Simulation summary

Task: estimate the DFT (r2SCAN) result for BeB2Se4 in I-42m.
Answer: average volume per atom 16.9 Å³ per atom

Q: What does DFT (r2SCAN) give for TiGe in Pnma?
A: The average volume per atom is 15.9 Å³ per atom.

Q: What does r2SCAN+rVV10 give for BaZn2Sb2 in I4/mmm?
A: The average volume per atom is 27.2 Å³ per atom.

Q: What does DFT-PBEsol give for Ti2Au2Al in I4/mmm?
A: The average volume per atom is 16.3 Å³ per atom.